(0 1 0) ordered In₀.₆Al₀.₂Ga₀.₂As surface in Cm, #8, 6.3 Å thick film by r²SCAN+D3(BJ)-ATM (remark: doubtful: it includes the strain energy of another functional's geometry) -> specific surface energy 0.8 J/m^2
(1 1 0) Nb1 Ni1 Si1 surface in F-43m, #216, 7.9 Å thick film by LDA -> specific surface energy 2.2 J/m^2
(10-10) Au1 Cu1 Sn2 surface in P-3m1, #164, 14.7 Å thick film by PET-OMAD-S (machine-learned potential) -> specific surface energy 0.7 J/m^2
(1 1 0) half-Heusler NiMnSb surface, 4.2 Å thick film by PBE -> specific surface energy 1.2 J/m^2
(0 0 1) Ge5 Mo1 Si1 W2 surface in C2, #5, 6.7 Å thick film by PBE (remark: doubtful: it includes the strain energy of another functional's geometry) -> specific surface energy 1.4 J/m^2
(11-20) B1 Ga1 Sb2 surface in P3m1, #156, 6.0 Å thick film by PBEsol -> specific surface energy 0.4 J/m^2
(1 1 0) Li1 Zn1 surface in Pm-3m, #221, 8.6 Å thick film by PBE+D3 (remark: doubtful: it includes the strain energy of another functional's geometry) -> specific surface energy 1.0 J/m^2
(11-20) Al1 Ga1 In1 P3 surface in P3m1, #156, 4.0 Å thick film by PBE (remark: doubtful: it includes the strain energy of another functional's geometry) -> specific surface energy 0.6 J/m^2
CSi3 in R3m, (11-20) surface, 5.0 Å film by PET-OMAD-S (machine-learned potential) -> specific surface energy 1.2 J/m^2
KNi2Se2 in I4/mmm, (101) surface, 3.7 Å film by PET-OMat-S (machine-learned potential) -> specific surface energy 0.3 J/m^2
(1 1 0) Cu1 Ni2 Zn1 surface in Fm-3m, #225, 4.0 Å thick film by PBEsol -> specific surface energy 1.9 J/m^2
rock-salt HfC in Fm-3m, (001) surface, 11.6 Å film by PBE -> specific surface energy 1.7 J/m^2 [expt.: HfC (phase not stated): mean surface energy 2.13 J/m² (1723 K, multiphase equilibrium)]
(0 1 0) Ba1 P1 Se3 surface in P2₁/c, #14, 8.1 Å thick film by MACE-MPA-0 (machine-learned potential) -> specific surface energy 0.3 J/m^2
(11-20) K4 P2 Zn1 surface in R-3m, #166, 14.1 Å thick film by MACE-MPA-0 (machine-learned potential) -> specific surface energy 0.3 J/m^2
cubic BaCl2 in Fm-3m, (111) surface, 17.1 Å film by r2SCAN -> specific surface energy 0.2 J/m^2
InGaPSb in P3m1, (11-20) surface, 4.2 Å film by PBEsol -> specific surface energy 0.3 J/m^2